Computed values

Q: What does PBE0-D3(BJ)//ωB97X-D3(BJ) give for the gas-phase ion-pair dissociation e⁻ + IF6 → IF5⁺ + F⁻ + e⁻ (remark: not checked against measurements)?
A: The thermochemical onset at 0 K is 10.42 eV.

Q: What does harmonic transition-state theory on r2SCAN+rVV10//rev-vdW-DF2 give for the reaction Mo(N(CH3)2)3* → Mo(N(CH3)2)2* + N(CH3)2* on Si-terminated hexagonal MoSi2(10-11) (remark: the same calculation in rev-vdW-DF2 missed its lab check on barriers; the saddle has no imaginary mode on a rigid slab)?
A: The log10 of the rate constant of the forward reaction in s⁻¹ at 200 °C is 11.4, the log10 of the rate constant of the forward reaction in s⁻¹ at 300 °C is 11.6, the log10 of the rate constant of the forward reaction in s⁻¹ at 400 °C is 11.8 and the log10 of the reverse rate constant in s⁻¹ at 300 °C, per site at unit coverages is 2.5.

Q: What does DFT-PBEsol give for a 3-atom Bi cluster on Si(111), with one H on each top Si atom (lowest form found, unreacted with the surface) (remark: the same calculation in r2SCAN+rVV10 missed its lab check; rests on an intact structure that is metastable against reacting with the surface)?
A: The cluster binding energy per atom vs. separated adatoms on the surface (positive = bound) is 1.78 eV and the energy to remove one atom from the cluster as an isolated adatom is 2.45 eV.

Task: estimate the DFT (LDA) result for Pca2₁ ZrO2 with 6.25% Y on cation sites, compensated by vacancies on 1.56% of O sites ((001)-oriented film at +1% biaxial strain, single Zr30Y2O63 special quasirandom structure) (remark: not checked against measurements).
Answer: orientationally averaged static dielectric constant, clamped cell 25.7, through-thickness static dielectric constant at fixed strain 27.6, mean electronic dielectric constant 5.40, static dielectric constant along the long a axis at fixed strain 21.8, clamped static relative permittivity along b 27.7 and clamped static relative permittivity along the polar axis c 27.6

Task: estimate the scalar-relativistic ωB97M-V result for a neutral Ge atom interacting with a neutral Hg atom in vacuum (lowest-energy electronic solution found, classical scattering integral over the repulsive part of the pair potential, energy as ECM) (remark: not checked against measurements).
Answer: elastic momentum-transfer cross section Qm at 100 eV 4.85 Å², elastic momentum-transfer cross section Qm at 300 eV 3.17 Å², elastic momentum-transfer cross section Qm at 1000 eV 1.79 Å² and elastic momentum-transfer cross section Qm at 3000 eV 0.988 Å²

Task: estimate the RPBE ΔSCF on r2SCAN+rVV10 geometries result for a C atom (bonded to O and 2 C; C-O 1.31 Å, C-C 1.38 to 1.49 Å) of gaseous acetylacetone (enol) (Hacac) (free molecule).
Answer: C 1s BE (vs. E_vac, one-point calibration to experiment) 292.64 eV and C 1s CLS relative to C coordinated to 4 H in an isolated CH4 molecule 1.80 eV

Q: What does r2SCAN ΔSCF on r2SCAN+rVV10 geometries give for a Si atom (bonded to 2 N and 2 C) of intact adsorbed SiMe2(NMe2)2 on hydroxylated m-ZrO2(-111) at a bridging OH coverage of 4.5 nm⁻² (areal coverage of 0.75 per square nanometer) (remark: not checked against measurements; a bond of the surface opens)?
A: The Si 2p3/2 BE shift vs. Si bonded to 2 N and 2 C in Me2Si(NMe2)2(g) is 0.32 eV, the initial-state part of the Si 2p3/2 shift (relative to Si bonded to 2 N and 2 C in gaseous SiMe2(NMe2)2) is 1.44 eV and the final-state (screening) part of the Si 2p3/2 shift (relative to Si bonded to 2 N and 2 C in gaseous SiMe2(NMe2)2) is -1.12 eV.

Q: What does transition-state theory on r2SCAN+rVV10 give for the reaction [C2H5O]* + Hf(NMe2)4 → NMe2* + [C2H5O]Hf(NMe2)3 (Hf(NMe2)4 = tetrakis(dimethylamido)hafnium) at a full inhibitor layer of ethanol (bound by EtOH + OH* → C2H5O* + H2O; 5.9 per nm²), less one molecule per cell, on amorphous HfO2 with 6.7 OH per nm² (1.19 nm² cell, gas at 10 Pa) (remark: not checked against measurements; a higher saddle may lie on the way; an unconfirmed saddle; one patch of a glass that a learned potential made; with estimated vibrations)?
A: The log10(net TOF / s⁻¹) at 150 °C, without competing reactions is -23.7, the log10(net TOF / s⁻¹) at 250 °C, without competing reactions is -20.6 and the log10(net TOF / s⁻¹) at 350 °C, without competing reactions is -18.6.

Q: What does B2GP-PLYP-D3(BJ)//ωB97X-D3(BJ) give for the gas-phase dissociative ionization e⁻ + TeF6 → TeF5 + F⁺ + 2 e⁻ (remark: not checked against measurements)?
A: The thermochemical onset at 0 K is 21.59 eV.

Task: estimate the r2SCAN+rVV10//rev-vdW-DF2 result for an adsorbed layer of Al(CH3) on Al-terminated RuAl(100) (cell cross-section 1.07 nm^2) (remark: not checked against measurements; lies above a mixture of thinner and denser layers in rev-vdW-DF2).
Answer: average formation energy per adsorbed species at 1.9 per square nanometre, referred to solid aluminum and the gases CH4 and H2 0.42 eV, average formation energy per adsorbed species at 2.8 per square nanometre, referred to solid aluminum and the gases CH4 and H2 0.35 eV, average formation energy per adsorbed species at 3.7 per square nanometre, referred to solid aluminum and the gases CH4 and H2 0.33 eV and average formation energy per adsorbed species at 5.6 per square nanometre, referred to solid aluminum and the gases CH4 and H2 0.31 eV

Q: What does transition-state theory with Eckart tunneling on PBE0-D3(BJ)//ωB97X-D3(BJ) (ωB97X-V for some structures) give for the gas-phase ligand exchange between Mo(N(CH3)2)4 and SiH4 yielding Mo(N(CH3)2)3(SiH3) and HN(CH3)2 (remark: not checked against measurements; needs a change of spin, so may be far slower)?
A: The log₁₀ k∞ at 100 °C (singlet PES, k∞ in cm³ molec⁻¹ s⁻¹) is -27.7, the log₁₀ k∞ at 200 °C (singlet PES, k∞ in cm³ molec⁻¹ s⁻¹) is -24.8, the log₁₀ k∞ at 300 °C (singlet PES, k∞ in cm³ molec⁻¹ s⁻¹) is -22.7 and the log₁₀ k∞ at 400 °C (singlet PES, k∞ in cm³ molec⁻¹ s⁻¹) is -21.3.

Q: What does r2SCAN+rVV10 on rev-vdW-DF2 geometries give for an ordered monolayer of the thiol C2H6S (R-SH → RS* + ½ H2, R = ethyl) on pristine Ru(0001) (packing density 4.54 molecules/nm², 2 per supercell) (remark: not checked against measurements)?
A: The energy of reaction per attached molecule starting from the unfunctionalised substrate and the gas (negative if downhill) is -2.48 eV and the φ (uncoated substrate) is 5.16 eV.